First-principles data

amorphous In-Ga-Zn oxide (In:Ga:Zn = 1:2:1), Zn atom (neighbours O at 1.85, 1.90 and 2.00 Å; nearest metal Zn at 2.82 Å; 2.08 Å from the defect) at an O vacancy (charge +2; the missing O was bonded to 2 Ga and 1 Zn; nearest metals Zn at 2.1 Å, Ga at 2.3 Å, Ga at 2.9 Å, Ga at 3.0 Å and Zn at 3.7 Å)
functional: HSE06 on r2SCAN geometries
remark: such values missed their lab check; a learned potential made the glass; the sign means little, as η is near 1
nuclear quadrupole coupling constant C_Q of ⁶⁷Zn: 44.1 MHz
electric field gradient asymmetry parameter: 0.93

amorphous Ga-Zn oxide (Ga:Zn = 1:2), Zn atom (bonded to 4 O; to 3 O without the defect; 2.51 Å from the defect) at an O vacancy holding one H (charge -1; as H on metal; the missing O was bonded to 3 Ga; nearest metals Ga at 1.5 Å, Ga at 1.9 Å, Ga at 2.0 Å, Zn at 2.5 Å and Zn at 3.4 Å)
functional: LAK on r2SCAN geometries
remark: such values missed their lab check; a learned potential made the glass; it may ionize in a larger cell; metals trap two of the electrons, and in HSE06 such forms are almost never as stable as charge +1
nuclear quadrupole coupling constant C_Q of ⁶⁷Zn: 36.7 MHz

amorphous Ga-Zn oxide (Ga:Zn = 1:5), Zn atom (bonded to 4 O; 2.58 Å from the defect) at an O vacancy holding two H (charge +2; as one H on metal and a hydroxyl; the missing O was bonded to 1 Ga and 3 Zn; nearest metals Ga at 1.8 Å, Zn at 1.9 Å, Zn at 2.5 Å, Ga at 3.2 Å and Zn at 3.2 Å)
functional: LAK on r2SCAN geometries
remark: such values missed their lab check; a learned potential made the glass
nuclear quadrupole coupling constant C_Q of ⁶⁷Zn: 17.3 MHz

amorphous phase of In-Ga-Zn-O with 5:1:3 cation stoichiometry, Zn atom (bonded to 5 O at 1.92 to 2.35 Å), defect-free quenched configuration #5
functional: HSE06 on r2SCAN geometries
remark: such values missed their lab check; a learned potential made the glass
nuclear quadrupole coupling constant C_Q of ⁶⁷Zn: -18.1 MHz

amorphous Ga-Zn oxide (Ga:Zn = 1:1), Zn atom (bonded to 4 O; 3.68 Å from the defect) at interstitial H (charge -1; as H on metal; nearest metals Zn at 1.6 Å, Zn at 1.7 Å, Ga at 2.8 Å, Ga at 3.3 Å and Zn at 3.4 Å)
functional: HSE06 on r2SCAN geometries
remark: such values missed their lab check; a learned potential made the glass; usually not the lowest form at this charge; includes a lasting rearrangement of the glass
nuclear quadrupole coupling constant C_Q of ⁶⁷Zn: 24.6 MHz

amorphous In-Zn mixed oxide with a molar In-to-Zn ratio of 1:3, Zn atom (bonded to 4 O at 1.91 to 2.04 Å), defect-free quenched configuration #6
functional: DFT (r2SCAN)
remark: such values missed their lab check; a learned potential made the glass
nuclear quadrupole coupling constant C_Q of ⁶⁷Zn: -10.2 MHz
electric field gradient asymmetry parameter: 0.80

amorphous In-Ga-Zn oxide (In:Ga:Zn = 4:1:1), Zn atom (bonded to 4 O at 1.95 to 2.14 Å), defect-free, quenched sample 6
functional: HSE06 on r2SCAN geometries
remark: such values missed their lab check; a learned potential made the glass
nuclear quadrupole coupling constant C_Q of ⁶⁷Zn: 21.6 MHz

amorphous phase of In-Ga-Zn-O with 10:1:1 cation stoichiometry, Zn atom (neighbours O at 1.91, 2.02 and 2.03 Å; H at 1.54 Å; nearest metal Ga at 3.04 Å; 1.54 Å from the defect) at an O vacancy with one H 3.3 Å away (charge -1; as H on metal; the missing O was bonded to 2 Ga and 1 Zn; the metals nearest to the vacant site are Ga at 1.6 Å, In at 2.0 Å, Ga at 2.2 Å, Zn at 3.3 Å and In at 3.7 Å)
functional: HSE06 on r2SCAN geometries
remark: such values missed their lab check; a learned potential made the glass; it may ionize in a larger cell; metals trap two of the electrons, and in HSE06 such forms are almost never as stable as charge +1; includes a lasting rearrangement of the glass
nuclear quadrupole coupling constant C_Q of ⁶⁷Zn: 29.5 MHz
electric field gradient asymmetry parameter: 0.54

amorphous phase of In-Ga-Zn-O with 2:1:3 cation stoichiometry, Zn atom (bonded to 4 O; 3.23 Å from the defect) at interstitial H (charge +1; as a hydroxyl; nearest metals In at 2.5 Å, In at 2.7 Å, In at 2.8 Å, Zn at 2.9 Å and Zn at 3.1 Å)
functional: HSE06 on r2SCAN geometries
remark: such values missed their lab check; a learned potential made the glass
nuclear quadrupole coupling constant C_Q of ⁶⁷Zn: 27.0 MHz

amorphous In-Ga-Zn oxide (In:Ga:Zn = 1:3:6), Zn atom (bonded to 4 O; 3.32 Å from the defect) at an O vacancy with one H 3.7 Å away (charge -1; as H on metal; the missing O was bonded to 1 Ga and 3 Zn; the metals nearest to the vacant site are Ga at 1.3 Å, Ga at 1.7 Å, Zn at 2.3 Å, Zn at 3.3 Å and Zn at 3.4 Å)
functional: HSE06 on r2SCAN geometries
remark: such values missed their lab check; a learned potential made the glass; metals trap two of the electrons, and in HSE06 such forms are almost never as stable as charge +1
nuclear quadrupole coupling constant C_Q of ⁶⁷Zn: 11.1 MHz

amorphous In-Zn mixed oxide with a molar In-to-Zn ratio of 1:5, Zn atom (neighbours O at 1.86, 1.87 and 1.92 Å; nearest metal Zn at 2.75 Å; 2.21 Å from the defect) at an O vacancy (charge +2; the missing O was bonded to 4 Zn; nearest metals Zn at 2.2 Å, Zn at 2.2 Å, Zn at 2.3 Å, Zn at 2.6 Å and In at 2.9 Å)
functional: DFT (r2SCAN)
remark: such values missed their lab check; a learned potential made the glass
nuclear quadrupole coupling constant C_Q of ⁶⁷Zn: 52.5 MHz
electric field gradient asymmetry parameter: 0.38

amorphous In-Zn mixed oxide with a molar In-to-Zn ratio of 1:1, Zn atom (bonded to 4 O; 3.81 Å from the defect) at an O vacancy holding one H (charge +1; as H on metal; the missing O was bonded to 3 In; nearest metals In at 1.9 Å, In at 2.3 Å, In at 2.6 Å, Zn at 3.3 Å and Zn at 3.3 Å)
functional: DFT (r2SCAN)
remark: such values missed their lab check; a learned potential made the glass; includes a lasting rearrangement of the glass
nuclear quadrupole coupling constant C_Q of ⁶⁷Zn: 35.0 MHz
electric field gradient asymmetry parameter: 0.51